{"compound": "Zr3AuS", "space_group": "Cmcm", "system": "temperature: 300", "method": "Boltzmann equation in PBEsol", "mean width of the phonons, as a share of their frequency, at 300 K by the Boltzmann equation in PBEsol [%]": 1.10, "share of the lattice thermal conductivity that is tunnelling between modes at 300 K by the Boltzmann equation in PBEsol [%]": 3.35}
{"compound": "CeVO4F", "space_group": "C2/m", "system": "temperature: 300", "method": "Boltzmann equation in PBEsol", "mean width of the phonons, as a share of their frequency, at 300 K by the Boltzmann equation in PBEsol [%]": 9.32}
{"compound": "Ag2ZnSnTe4", "space_group": "I-4", "system": "temperature: 300", "method": "Boltzmann equation in PBEsol", "mean width of the phonons, as a share of their frequency, at 300 K by the Boltzmann equation in PBEsol [%]": 3.37, "share of the lattice thermal conductivity that is tunnelling between modes at 300 K by the Boltzmann equation in PBEsol [%]": 3.37}
{"compound": "Gd2Zr2O7", "space_group": "Fd-3m", "system": "temperature: 300", "method": "Boltzmann equation in PBEsol", "mean width of the phonons, as a share of their frequency, at 300 K by the Boltzmann equation in PBEsol [%]": 14.00}
{"compound": "MoO(PO4)", "space_group": "Cc", "system": "temperature: 300", "method": "Boltzmann equation in PBEsol", "mean width of the phonons, as a share of their frequency, at 300 K by the Boltzmann equation in PBEsol [%]": 2.00, "share of the lattice thermal conductivity that is tunnelling between modes at 300 K by the Boltzmann equation in PBEsol [%]": 7.36}
{"compound": "dithallium tritelluride", "space_group": "C2/c", "system": "temperature: 300", "method": "Boltzmann equation in PBEsol", "remark": "relaxed again to a volume 8% smaller than its try's", "mean width of the phonons, as a share of their frequency, at 300 K by the Boltzmann equation in PBEsol [%]": 12.50}
{"compound": "Ag2ZnSiTe4", "space_group": "I-42m", "system": "temperature: 300", "method": "Boltzmann equation in PBEsol", "mean width of the phonons, as a share of their frequency, at 300 K by the Boltzmann equation in PBEsol [%]": 3.46, "share of the lattice thermal conductivity that is tunnelling between modes at 300 K by the Boltzmann equation in PBEsol [%]": 5.97}
{"compound": "Ca2Ga4Si5O18", "space_group": "Cccm", "system": "temperature: 300", "method": "Boltzmann equation in PBEsol", "mean width of the phonons, as a share of their frequency, at 300 K by the Boltzmann equation in PBEsol [%]": 2.64, "share of the lattice thermal conductivity that is tunnelling between modes at 300 K by the Boltzmann equation in PBEsol [%]": 23.36}
{"compound": "quadruple perovskite SrCu3Sn4O12", "system": "temperature: 300", "method": "Boltzmann equation in PBEsol", "mean width of the phonons, as a share of their frequency, at 300 K by the Boltzmann equation in PBEsol [%]": 1.39, "share of the lattice thermal conductivity that is tunnelling between modes at 300 K by the Boltzmann equation in PBEsol [%]": 4.76}
{"compound": "Cd3MnTe4", "space_group": "I-42m", "system": "temperature: 300", "method": "Boltzmann equation in PBEsol", "mean width of the phonons, as a share of their frequency, at 300 K by the Boltzmann equation in PBEsol [%]": 2.17, "share of the lattice thermal conductivity that is tunnelling between modes at 300 K by the Boltzmann equation in PBEsol [%]": 1.90}
{"compound": "manganese dioxide", "space_group": "I4/m", "system": "temperature: 300", "method": "Boltzmann equation in PBEsol", "mean width of the phonons, as a share of their frequency, at 300 K by the Boltzmann equation in PBEsol [%]": 0.59, "share of the lattice thermal conductivity that is tunnelling between modes at 300 K by the Boltzmann equation in PBEsol [%]": 0.43}
{"compound": "Ca2NiTeO6", "space_group": "P21/c", "system": "temperature: 300", "method": "Boltzmann equation in PBEsol", "mean width of the phonons, as a share of their frequency, at 300 K by the Boltzmann equation in PBEsol [%]": 2.29, "share of the lattice thermal conductivity that is tunnelling between modes at 300 K by the Boltzmann equation in PBEsol [%]": 10.50}